Q: What does GAM give for TiNbNi2Zn2 in P-3m1?
A: The calculated band gap is 0.0 eV.

Task: estimate the TPSS result for tetragonal SnGe3 in #115.
Answer: atomic volume 27 Å^3/atom

Task: estimate the PBEsol result for Zn3Se2Te in Imm2 (+1.5% biaxial strain in the (001) plane) (remark: without LO-TO splitting).
Answer: top zone-centre optical mode 214 cm^-1

Task: estimate the BEEF-vdW result for rhombohedral Cd4S2SeTe in #160.
Answer: atomic volume 30 Å^3/atom

Q: What does r2SCAN give for tetragonal HfCo2Cu in #123?
A: The E_form is -0.1 eV per atom.

Q: What does HSE06 give for Zn2PbSeS3 in Cm?
A: The conduction-band effective mass is 0.24 mₑ.

Task: estimate the PET-MAD-S 1.6 (machine-learned potential) result for orthorhombic Mo5W3 in #65.
Answer: atomic volume 16 Å^3/atom

Q: What does PBEsol give for tetragonal Pt3Ni2Au in #123 (P = 2.5 GPa)?
A: The lowest zone-centre optic mode frequency (negative when imaginary) is 61.86 cm^-1.

Task: estimate the WC result for SrCaN4 in C2 (+1% uniaxial strain along [010]).
Answer: atomic volume 14 Å^3/atom

Task: estimate the TASK result for CsLu2F7 in Cmmm (remark: doubtful).
Answer: conduction-band effective mass 0.57 mₑ

Task: estimate the PBEsol result for trigonal Zr3Nb2WN6 in #156.
Answer: atomic volume 11 Å^3/atom

Q: What does PET-MAD-S 1.6 (machine-learned potential) give for Hf4AuGaN2 in P-6m2?
A: The lowest zone-centre optic mode frequency (negative when imaginary) is 50.08 cm^-1.

Q: What does PET-OMAD-S (machine-learned potential) give for AlB4N5 in I-4m2 (-2.25% biaxial strain in the (001) plane)?
A: The atomic volume is 6 Å^3/atom.

Q: What does r2SCAN give for monoclinic SnSi2Ge in #8?
A: The average distance d_avg from Si to the 4 nearest atoms is 2.465 Å and the average distance d_avg from Ge to the 4 nearest atoms is 2.493 Å.

Task: estimate the r2SCAN result for trigonal Zr4S2Se5Te in #156.
Answer: electronic DOS in a window of about ±0.4 eV centered on the Fermi energy 0.194 states/eV per atom

Q: What does PET-OMat-S (machine-learned potential) give for orthorhombic Ga4AlP4As in #44?
A: The atomic volume is 21 Å^3/atom.

Q: What does LDA give for K2ScH5 in P4/mmm (on the lattice of K2AlH5)?
A: The calculated Eg (direct) is 1.293 eV.

Q: What does LAK give for tetragonal Sc4ZrO4 in #87 (remark: doubtful: it includes the strain energy of another functional's geometry)?
A: The E_form is -2.7 eV per atom.

Task: estimate the LDA result for Ag2InGaO4 in R-3m (1 + 1 superlattice).
Answer: hole effective mass (harmonic mean over directions) 0.748 mₑ

Q: What does HISS give for tetragonal HfRuCuSi2 in #119 (+2.25% biaxial strain parallel to (001))?
A: The atomic volume is 15 Å^3/atom.

Q: What does HSE06 give for rhombohedral SrSb2SnO6 in #146 ([0001] axis strained uniaxially by +4.5%)?
A: The calculated band gap is 4.4 eV.

Q: What does PBEsol give for Ta5Rh in P4/mmm?
A: The atomic volume is 17 Å^3/atom.

Task: estimate the r2SCAN result for Fr3At2IBr3Cl3 in Cm.
Answer: average distance d_avg from I to the 2 nearest atoms 2.643 Å and average distance d_avg from At to the 2 nearest atoms 2.709 Å

Task: estimate the GFN1-xTB (tight binding) result for trigonal SnSi5C6 in #156.
Answer: B0 201 GPa